Relaxed structures from a DFT study of interstitial K at the Frank partial of vacancy type in Si (Fd-3m)

They can include metastable forms and reference structures, such as a clean host or a free molecule. Learned potentials proposed many of the starting structures, and made any amorphous part.

The defect in the dipole's cell (KSi616, charge +1), relaxed in r2SCAN:
617
Lattice="21.269 -20.057 -2.2998 19.0102 20.057 1.6686 0 0 15.3992" pbc="T T T"
Si 31.863 -7.083 -0.554
Si 34.038 -6.073 -0.571
Si 34.067 -3.681 -0.593
Si 29.559 -3.088 -0.622
Si 36.287 -2.794 -0.587
Si 36.244 -0.397 -0.566
Si 29.718 -10.615 -0.451
Si 23.001 -13.386 -0.354
Si 23.029 -11.035 -0.364
Si 25.258 -10.165 -0.394
Si 25.291 -7.804 -0.401
Si 20.73 -7.307 -0.363
Si 27.482 -6.802 -0.439
Si 20.726 -5 -0.363
Si 27.516 -4.419 -0.444
Si 22.928 -4.225 -0.377
Si 18.599 -1.138 -0.385
Si 18.448 -17.279 -0.314
Si 20.72 -16.524 -0.329
Si 20.745 -14.175 -0.33
Si 16.168 -13.337 -0.287
Si 16.19 -10.97 -0.287
Si 18.474 -10.351 -0.325
Si 18.491 -8.031 -0.338
Si 14.022 -6.881 -0.292
Si 14.04 -4.548 -0.331
Si 16.346 -4.172 -0.35
Si 22.735 -1.947 -0.322
Si 24.832 -1.101 -0.296
Si 24.606 1.163 -0.261
Si 11.761 -9.708 -0.189
Si 11.732 -7.321 -0.159
Si 26.813 1.568 -0.235
Si 7.361 -6.047 -0.08
Si 7.398 -3.632 -0.036
Si 9.668 -2.886 -0.044
Si 0.591 0.393 0.042
Si 2.834 -0.382 0.056
Si 7.323 0.437 0.139
Si 9.555 -0.352 0.244
Si 29.765 0.697 1.036
Si 30.783 -3.87 1.256
Si 13.183 -1.373 1.27
Si 39.729 -0.382 1.322
Si 37.487 0.392 1.319
Si 30.472 3.06 1.319
Si 30.73 -6.333 1.388
Si 32.997 -2.938 1.377
Si 15.461 -1.143 1.423
Si 32.829 3.616 1.394
Si 32.896 6.054 1.426
Si 26.373 -13.269 1.538
Si 26.396 -10.897 1.523
Si 28.582 -9.903 1.479
Si 28.611 -7.518 1.474
Si 24.128 -7.136 1.528
Si 24.143 -4.796 1.538
Si 26.347 -3.829 1.5
Si 33.171 -0.548 1.522
Si 15.428 1.121 1.523
Si 28.54 7.386 1.479
Si 28.518 9.766 1.517
Si 21.869 -17.289 1.593
Si 24.127 -16.493 1.579
Si 17.326 -14.122 1.627
Si 24.143 -14.133 1.567
Si 19.602 -13.422 1.599
Si 19.626 -11.082 1.594
Si 21.88 -10.316 1.564
Si 15.115 -10.09 1.645
Si 21.899 -7.98 1.555
Si 15.112 -7.747 1.627
Si 17.401 -7.242 1.591
Si 17.423 -4.945 1.575
Si 19.641 -4.227 1.565
Si 12.97 -3.658 1.593
Si 19.611 -1.922 1.551
Si 26.14 -1.497 1.584
Si 21.752 -1.143 1.601
Si 17.532 1.947 1.589
Si 23.929 4.206 1.629
Si 26.226 4.614 1.615
Si 26.25 6.941 1.598
Si 21.78 8.046 1.642
Si 21.799 10.364 1.648
Si 24.078 10.991 1.613
Si 24.097 13.35 1.63
Si 12.841 -10.634 1.718
Si 27.556 0.485 1.671
Si 21.674 1.157 1.659
Si 23.81 1.936 1.731
Si 17.354 4.225 1.67
Si 12.774 4.415 1.735
Si 19.551 5.007 1.652
Si 19.544 7.313 1.668
Si 14.991 7.801 1.712
Si 15.027 10.16 1.721
Si 17.253 11.039 1.689
Si 17.287 13.391 1.696
Si 19.541 14.187 1.672
Si 19.574 16.536 1.685
Si 21.846 17.293 1.672
Si 8.415 -6.987 1.828
Si 10.661 -6.366 1.791
Si 10.667 -3.949 1.839
Si 12.803 6.792 1.753
Si 10.568 10.574 1.767
Si 3.984 -3.549 1.921
Si 6.254 -2.8 1.906
Si 10.694 3.14 1.934
Si 6.235 3.654 1.939
Si 6.243 6.046 1.911
Si 8.421 7.042 1.876
Si 6.204 -0.389 2.037
Si 3.969 0.407 1.992
Si 4 2.798 1.954
Si 10.568 0.676 2.223
Si 31.195 -0.06 2.631
Si 12.606 -0.125 3.136
Si 31.886 -7.074 3.315
Si 34.069 -6.087 3.301
Si 29.72 -4.383 3.259
Si 34.105 -3.702 3.301
Si 36.332 -2.803 3.271
Si 36.511 -0.416 3.3
Si 34.338 0.384 3.335
Si 34.048 2.799 3.297
Si 36.312 3.569 3.282
Si 29.605 4.055 3.345
Si 29.719 -10.607 3.405
Si 27.391 -6.981 3.413
Si 27.391 -4.662 3.418
Si 16.455 -1.905 3.368
Si 14.218 1.579 3.44
Si 29.619 6.453 3.39
Si 31.873 7.036 3.362
Si 18.455 -17.28 3.539
Si 20.722 -16.529 3.523
Si 20.74 -14.183 3.522
Si 22.991 -13.408 3.497
Si 23.005 -11.067 3.487
Si 18.493 -10.332 3.526
Si 25.228 -10.232 3.456
Si 18.507 -8.015 3.512
Si 25.217 -7.899 3.454
Si 20.747 -7.291 3.488
Si 20.742 -4.984 3.484
Si 14.04 -4.549 3.519
Si 16.346 -4.173 3.5
Si 22.946 -4.206 3.468
Si 22.808 -1.922 3.507
Si 18.596 -1.138 3.464
Si 24.93 -1.093 3.54
Si 18.53 1.161 3.518
Si 27.308 3.74 3.549
Si 25.165 7.795 3.532
Si 25.168 10.135 3.53
Si 27.442 10.687 3.461
Si 16.209 -13.303 3.561
Si 16.213 -10.945 3.563
Si 14.023 -6.881 3.558
K 28.712 -1.65 3.592
Si 24.879 1.17 3.644
Si 20.667 1.94 3.574
Si 13.971 3.863 3.634
Si 20.643 4.246 3.573
Si 16.158 4.817 3.604
Si 22.858 4.973 3.56
Si 16.157 7.144 3.628
Si 22.88 7.271 3.563
Si 18.381 7.996 3.598
Si 18.403 10.328 3.608
Si 20.655 11.103 3.579
Si 20.686 13.44 3.591
Si 16.144 14.13 3.626
Si 22.961 14.147 3.563
Si 16.175 16.492 3.628
Si 18.429 17.299 3.614
Si 11.763 -9.707 3.661
Si 11.733 -7.321 3.691
Si 11.667 7.483 3.691
Si 11.708 9.871 3.688
Si 13.886 10.877 3.652
Si 13.919 13.252 3.651
Si 7.36 -6.045 3.769
Si 7.397 -3.631 3.813
Si 9.666 -2.885 3.805
Si 27.165 1.44 3.776
Si 9.562 6.316 3.802
Si 2.835 -0.379 3.907
Si 0.591 0.392 3.894
Si 7.369 2.872 3.868
Si 9.549 3.887 3.852
Si 7.317 0.438 3.986
Si 9.55 -0.351 4.091
Si 31.081 0.531 4.939
Si 13.178 -1.373 5.116
Si 32.963 -2.883 5.201
Si 33.196 -0.437 5.219
Si 39.786 -0.383 5.215
Si 37.57 0.397 5.232
Si 30.68 3.005 5.217
Si 32.947 3.692 5.237
Si 28.582 -9.909 5.344
Si 28.614 -7.526 5.334
Si 30.771 -6.422 5.286
Si 30.82 -4.012 5.273
Si 15.455 -1.14 5.269
Si 32.95 6.104 5.269
Si 28.547 7.385 5.338
Si 21.873 -17.288 5.449
Si 24.128 -16.492 5.434
Si 24.144 -14.132 5.421
Si 26.374 -13.27 5.395
Si 19.627 -11.082 5.448
Si 26.396 -10.898 5.38
Si 21.879 -10.32 5.419
Si 21.892 -7.986 5.414
Si 17.404 -7.24 5.44
Si 24.117 -7.151 5.389
Si 17.426 -4.943 5.424
Si 24.124 -4.818 5.387
Si 19.646 -4.225 5.412
Si 26.32 -3.871 5.375
Si 12.969 -3.659 5.441
Si 19.632 -1.92 5.384
Si 21.781 -1.146 5.428
Si 15.421 1.124 5.371
Si 17.526 1.949 5.436
Si 26.258 6.932 5.449
Si 28.52 9.765 5.37
Si 17.332 -14.116 5.482
Si 19.606 -13.42 5.453
Si 15.117 -10.089 5.495
Si 15.113 -7.746 5.478
Si 26.077 -1.556 5.515
Si 21.717 1.154 5.485
Si 17.351 4.227 5.517
Si 23.938 4.198 5.48
Si 26.235 4.601 5.474
Si 19.549 5.01 5.5
Si 19.541 7.316 5.517
Si 21.777 8.048 5.491
Si 21.797 10.366 5.497
Si 17.251 11.04 5.539
Si 24.077 10.993 5.462
Si 17.287 13.391 5.547
Si 24.095 13.352 5.479
Si 19.54 14.189 5.522
Si 19.576 16.538 5.536
Si 21.847 17.295 5.522
Si 12.842 -10.636 5.568
Si 10.66 -6.365 5.641
Si 23.864 1.923 5.554
Si 12.77 4.415 5.584
Si 12.801 6.792 5.603
Si 14.989 7.802 5.561
Si 15.025 10.16 5.572
Si 10.576 10.58 5.623
Si 8.414 -6.985 5.677
Si 10.666 -3.948 5.689
Si 8.422 7.046 5.73
Si 3.984 -3.545 5.771
Si 6.253 -2.797 5.755
Si 27.698 0.2 5.813
Si 3.969 0.408 5.847
Si 4 2.8 5.806
Si 10.691 3.14 5.783
Si 6.235 3.656 5.792
Si 6.244 6.049 5.764
Si 6.204 -0.387 5.888
Si 10.562 0.675 6.071
Si 29.787 -0.613 6.647
Si 12.599 -0.129 6.983
Si 34.054 -6.074 7.144
Si 34.077 -3.675 7.13
Si 29.594 -3.124 7.073
Si 36.312 -2.799 7.116
Si 36.421 -0.405 7.134
Si 34.221 0.416 7.148
Si 36.328 3.577 7.141
Si 31.895 -7.128 7.209
Si 16.461 -1.903 7.207
Si 34.064 2.831 7.161
Si 29.636 4.012 7.179
Si 29.628 6.426 7.232
Si 31.878 7.034 7.208
Si 23.003 -13.386 7.349
Si 23.029 -11.035 7.34
Si 29.718 -10.619 7.266
Si 25.258 -10.168 7.308
Si 25.29 -7.808 7.304
Si 20.734 -7.301 7.342
Si 27.482 -6.808 7.263
Si 20.73 -4.994 7.336
Si 27.52 -4.426 7.273
Si 16.346 -4.171 7.347
Si 22.932 -4.22 7.322
Si 18.605 -1.138 7.297
Si 14.205 1.579 7.285
Si 27.442 10.687 7.311
Si 18.455 -17.276 7.396
Si 20.724 -16.522 7.378
Si 20.748 -14.173 7.375
Si 16.191 -13.319 7.412
Si 16.201 -10.957 7.414
Si 18.483 -10.342 7.377
Si 18.496 -8.024 7.365
Si 14.023 -6.88 7.407
Si 14.041 -4.548 7.367
Si 22.757 -1.939 7.368
Si 24.862 -1.109 7.434
Si 18.546 1.161 7.35
Si 20.687 1.939 7.397
Si 27.326 3.709 7.386
Si 20.643 4.245 7.417
Si 22.856 4.971 7.403
Si 22.88 7.27 7.407
Si 25.166 7.793 7.376
Si 18.377 7.998 7.446
Si 25.168 10.135 7.376
Si 20.652 11.106 7.427
Si 20.685 13.443 7.441
Si 22.96 14.151 7.411
Si 11.762 -9.708 7.509
Si 11.733 -7.321 7.54
Si 24.836 1.159 7.511
Si 13.968 3.864 7.483
Si 16.154 4.819 7.452
Si 16.153 7.146 7.477
Si 11.668 7.481 7.544
Si 11.71 9.868 7.548
Si 18.401 10.33 7.458
Si 13.891 10.865 7.512
Si 13.931 13.236 7.521
Si 16.153 14.124 7.486
Si 16.19 16.485 7.494
Si 18.442 17.298 7.475
Si 7.359 -6.04 7.617
Si 7.396 -3.627 7.663
Si 9.667 -2.884 7.656
Si 27.113 1.419 7.688
Si 7.368 2.872 7.721
Si 9.55 3.886 7.704
Si 9.561 6.315 7.655
Si 2.856 -0.381 7.776
Si 0.623 0.394 7.776
Si 7.315 0.438 7.841
Si 9.55 -0.35 7.944
Si 30.772 0.384 8.719
Si 30.746 -3.876 9.015
Si 32.93 -2.866 9.036
Si 13.185 -1.373 8.964
Si 32.997 -0.426 8.965
Si 30.725 -6.321 9.082
Si 15.464 -1.141 9.113
Si 39.744 -0.382 9.059
Si 37.509 0.396 9.066
Si 30.631 2.925 9.051
Si 32.9 3.666 9.087
Si 32.925 6.084 9.121
Si 26.373 -13.26 9.244
Si 26.399 -10.884 9.229
Si 28.58 -9.885 9.189
Si 28.619 -7.493 9.18
Si 24.125 -7.141 9.234
Si 24.126 -4.813 9.238
Si 26.316 -3.859 9.214
Si 19.6 -1.924 9.237
Si 15.417 1.123 9.205
Si 28.548 7.374 9.177
Si 28.521 9.759 9.215
Si 21.866 -17.288 9.303
Si 24.124 -16.49 9.286
Si 17.319 -14.124 9.331
Si 24.144 -14.128 9.272
Si 19.597 -13.424 9.302
Si 19.624 -11.086 9.297
Si 21.878 -10.318 9.268
Si 15.109 -10.095 9.345
Si 21.898 -7.986 9.261
Si 15.107 -7.752 9.328
Si 17.396 -7.245 9.291
Si 17.419 -4.948 9.274
Si 19.637 -4.23 9.263
Si 12.971 -3.658 9.291
Si 21.739 -1.149 9.283
Si 21.681 1.151 9.332
Si 17.519 1.949 9.261
Si 23.935 4.199 9.322
Si 26.238 4.594 9.304
Si 19.543 5.011 9.342
Si 26.258 6.927 9.289
Si 21.773 8.052 9.332
Si 21.795 10.369 9.342
Si 24.073 11 9.305
Si 24.094 13.357 9.326
Si 12.835 -10.641 9.418
Si 26.071 -1.569 9.359
Si 23.819 1.928 9.405
Si 17.348 4.227 9.362
Si 12.773 4.415 9.436
Si 19.538 7.317 9.362
Si 14.992 7.797 9.417
Si 15.03 10.154 9.43
Si 17.254 11.037 9.395
Si 17.293 13.388 9.406
Si 19.545 14.186 9.377
Si 19.581 16.535 9.395
Si 21.851 17.294 9.378
Si 8.414 -6.981 9.522
Si 10.661 -6.365 9.489
Si 10.667 -3.948 9.538
Si 12.803 6.791 9.458
Si 10.582 10.544 9.499
Si 3.986 -3.548 9.626
Si 6.256 -2.799 9.609
Si 10.694 3.14 9.634
Si 6.235 3.654 9.646
Si 6.243 6.044 9.619
Si 8.422 7.038 9.586
Si 6.209 -0.388 9.748
Si 27.682 0.141 9.653
Si 3.975 0.407 9.713
Si 4 2.798 9.661
Si 10.572 0.675 9.922
Si 29.72 -0.645 10.586
Si 12.612 -0.127 10.834
Si 29.594 -3.123 10.928
Si 34.075 0.407 10.942
Si 31.859 -7.044 11.013
Si 34.04 -6.049 10.986
Si 34.051 -3.651 10.973
Si 36.287 -2.789 10.961
Si 36.317 -0.395 10.953
Si 34.028 2.824 11.006
Si 36.302 3.568 10.989
Si 29.61 3.993 11.01
Si 29.718 -10.6 11.107
Si 27.482 -6.792 11.112
Si 27.516 -4.409 11.117
Si 16.452 -1.906 11.062
Si 14.226 1.576 11.137
Si 29.616 6.414 11.073
Si 31.865 7.027 11.058
Si 18.428 -17.28 11.246
Si 20.708 -16.527 11.227
Si 20.739 -14.177 11.224
Si 22.997 -13.387 11.198
Si 23.028 -11.035 11.188
Si 18.48 -10.345 11.226
Si 25.258 -10.162 11.157
Si 18.496 -8.027 11.213
Si 25.292 -7.801 11.151
Si 20.735 -7.303 11.188
Si 20.727 -4.997 11.185
Si 14.038 -4.551 11.218
Si 16.343 -4.174 11.198
Si 22.927 -4.219 11.17
Si 22.728 -1.942 11.214
Si 18.592 -1.139 11.156
Si 18.499 1.159 11.19
Si 20.627 1.941 11.224
Si 27.301 3.708 11.227
Si 22.843 4.982 11.239
Si 22.871 7.278 11.249
Si 25.154 7.81 11.205
Si 25.164 10.146 11.216
Si 27.439 10.695 11.15
Si 16.182 -13.323 11.262
Si 16.197 -10.961 11.263
Si 14.019 -6.883 11.258
Si 24.826 -1.11 11.255
Si 24.792 1.156 11.347
Si 13.973 3.859 11.334
Si 20.631 4.248 11.259
Si 16.159 4.812 11.304
Si 16.16 7.138 11.329
Si 18.382 7.993 11.298
Si 18.405 10.325 11.311
Si 20.656 11.102 11.279
Si 20.688 13.439 11.295
Si 16.147 14.13 11.336
Si 22.963 14.148 11.265
Si 16.173 16.493 11.341
Si 18.429 17.299 11.324
Si 11.758 -9.71 11.359
Si 11.73 -7.323 11.39
Si 11.674 7.471 11.405
Si 11.718 9.854 11.415
Si 13.889 10.874 11.362
Si 13.922 13.252 11.366
Si 7.362 -6.046 11.468
Si 7.4 -3.631 11.514
Si 9.669 -2.886 11.506
Si 27.063 1.417 11.488
Si 9.565 6.311 11.509
Si 2.829 -0.381 11.627
Si 0.581 0.392 11.625
Si 7.372 2.87 11.572
Si 9.553 3.884 11.556
Si 7.328 0.437 11.692
Si 9.559 -0.352 11.794
Si 30.705 0.402 12.603
Si 13.185 -1.372 12.818
Si 32.927 -0.423 12.838
Si 30.717 -6.31 12.939
Si 30.729 -3.866 12.878
Si 32.91 -2.863 12.899
Si 39.682 -0.38 12.904
Si 37.415 0.391 12.91
Si 30.599 2.942 12.901
Si 32.876 3.663 12.938
Si 28.58 -9.883 13.035
Si 28.618 -7.491 13.025
Si 15.463 -1.142 12.97
Si 32.915 6.081 12.972
Si 28.529 7.399 13.003
Si 21.868 -17.288 13.143
Si 24.126 -16.489 13.13
Si 24.145 -14.127 13.118
Si 26.373 -13.258 13.091
Si 19.62 -11.089 13.146
Si 26.4 -10.882 13.075
Si 21.876 -10.32 13.116
Si 21.896 -7.987 13.109
Si 17.395 -7.247 13.14
Si 24.124 -7.139 13.081
Si 17.418 -4.949 13.124
Si 24.124 -4.81 13.086
Si 19.636 -4.232 13.113
Si 26.31 -3.847 13.059
Si 12.971 -3.658 13.142
Si 19.601 -1.927 13.093
Si 21.739 -1.149 13.142
Si 15.429 1.123 13.07
Si 17.535 1.946 13.133
Si 26.198 4.644 13.113
Si 26.237 6.963 13.118
Si 28.513 9.774 13.054
Si 17.309 -14.131 13.182
Si 19.59 -13.429 13.152
Si 15.107 -10.096 13.195
Si 15.106 -7.753 13.177
Si 26.025 -1.558 13.18
Si 21.601 1.149 13.155
Si 23.712 1.946 13.192
Si 17.353 4.223 13.217
Si 23.907 4.213 13.161
Si 19.55 5.007 13.198
Si 19.544 7.313 13.216
Si 21.779 8.047 13.187
Si 21.799 10.364 13.196
Si 17.255 11.039 13.244
Si 24.078 10.992 13.159
Si 24.098 13.35 13.178
Si 19.542 14.187 13.227
Si 19.574 16.537 13.243
Si 21.846 17.294 13.228
Si 12.834 -10.643 13.269
Si 10.661 -6.366 13.34
Si 12.778 4.404 13.288
Si 12.811 6.778 13.31
Si 14.995 7.796 13.264
Si 15.031 10.155 13.275
Si 10.566 10.599 13.328
Si 17.288 13.391 13.254
Si 8.415 -6.987 13.376
Si 10.668 -3.949 13.388
Si 8.422 7.051 13.431
Si 3.986 -3.55 13.472
Si 6.256 -2.801 13.456
Si 27.586 0.183 13.46
Si 3.978 0.408 13.549
Si 4.003 2.8 13.507
Si 10.697 3.135 13.485
Si 6.237 3.658 13.492
Si 6.245 6.052 13.465
Si 6.21 -0.39 13.59
Si 10.572 0.673 13.774
Si 29.594 -0.599 14.425
Si 12.61 -0.128 14.687
Si 36.283 3.56 14.845
Si 29.555 4.081 14.814
Si 16.457 -1.903 14.917
Si 33.962 0.407 14.851
Si 33.996 2.82 14.865
Si 29.592 6.469 14.902
Si 31.856 7.024 14.91
Si 14.224 1.574 14.992
Si 27.247 3.81 15.033
Si 27.441 10.687 15.007
Si 18.534 1.162 15.066
Si 20.672 1.939 15.115
Si 20.639 4.245 15.119
Si 22.851 4.975 15.103
Si 22.878 7.272 15.108
Si 25.163 7.795 15.072
Si 18.384 7.993 15.149
Si 25.167 10.135 15.076
Si 20.657 11.101 15.129
Si 20.688 13.438 15.142
Si 22.963 14.145 15.114
Si 13.976 3.858 15.187
Si 16.161 4.814 15.155
Si 16.161 7.14 15.179
Si 11.67 7.481 15.239
Si 11.708 9.87 15.237
Si 18.406 10.325 15.16
Si 13.886 10.876 15.201
Si 13.913 13.251 15.201
Si 16.137 14.135 15.18
Si 16.163 16.501 15.182
Si 18.419 17.3 15.169
Si 7.372 2.87 15.418
Si 9.552 3.885 15.401
Si 9.565 6.313 15.351
